DFT results

Cd5ZnS2Te4 in P1, Sb substituting for Te (site 3 of 4), 1 in 8 | r2SCAN meta-GGA | energy of substitution 1.65 eV
Cu in C2/m, #12, Pd substitutional (site 1 of 2), on 1 of 27 sublattice sites | r2SCAN+rVV10 (remark: doubtful: it includes the strain energy of another functional's geometry) | energy of substitution -0.35 eV